Simulation summary

PBEsol gives substitutional Os on the Cu site at the 1/2⟨110⟩ 60° dislocation in Cu [Fm-3m, no. 225] (slip vector 1/2⟨110⟩ on (111), line sense along ⟨110⟩, one defect per 7.6 Å of dislocation length) a dNN(Os) in the bulk of 2.54 Å and a Löwdin charge of Os in the bulk of -0.59 e.